HLE17 gives InAl₂Sb₃(010) surface in Cc (slab thickness = 6.7 Å) an E_vac − E_CBM of 5.05 eV. SG4 gives the (110) surface of CdSbO2Cl in P21/m (9.9 Å film) an E_vac − E_CBM of 3.73 eV. In the lab, SnO2 (P42/mnm) shows an electron affinity of 4.8 eV. LAK predicts that SnO₂(001) surface in Fd3̄m (slab thickness = 9.0 Å) has an E_vac − E_CBM of 4.87 eV. OFR2 predicts that LiLuF₄(101) surface in I4₁/a (slab thickness = 9.2 Å) has an E_vac − E_CBM of 1.52 eV. HISS predicts that orthorhombic antiperovskite Ba₃SiO(001) surface (slab thickness = 14.8 Å) has an E_vac − E_CBM of 1.29 eV. SG4 predicts that CaAuSb(101̄0) surface in P6₃mc (slab thickness = 4.0 Å) has an E_vac − E_CBM of 3.31 eV. vdW-DF3-opt1 predicts that TlInF₃(110) surface in C2/m (slab thickness = 16.7 Å) has an E_vac − E_CBM of 3.79 eV. GAM gives InGaAlP₃(110) surface in Cmc2₁ (slab thickness = 11.6 Å) an E_vac − E_CBM of 3.56 eV. BEEF-vdW predicts that BiAlO₃(100) surface in Pnma (slab thickness = 10.8 Å) has an E_vac − E_CBM of 3.39 eV. LDA predicts that In₃PAs₂(100) surface in Imm2 (slab thickness = 4.3 Å) has an E_vac − E_CBM of 3.72 eV. WC predicts that RbBeCl₃(010) surface in Cmc2₁ (slab thickness = 6.9 Å) has an E_vac − E_CBM of 1.40 eV. r²SCAN gives the (10-10) surface of ScAg2InO4 in P-3m1 (5.6 Å film) an E_vac − E_CBM of 4.26 eV.